First-principles data

* Sn$_4$GeS$_5$Se$_5$ (space group P3m1), -1% uniaxial strain parallel to [11$\bar{2}$0]: PBE+D3(BJ) avg. transverse strain ε$_T$ 0.366 %
* MnFe (space group P4/mmm), +0.8% uniaxial strain parallel to [001]: GGA-PBEsol (remark: doubtful) avg. transverse strain ε$_T$ -0.268 %
* Sr$_2$ZrRuO$_6$ (space group I4/m), +1% uniaxial strain parallel to [001]: GGA-PBE avg. transverse strain ε$_T$ -0.270 %
* L11 NiCu (space group R$\bar{3}$m), -1.6% uniaxial strain parallel to [1$\bar{1}$00]: DFT-LDA (remark: doubtful) avg. transverse strain ε$_T$ 0.535 %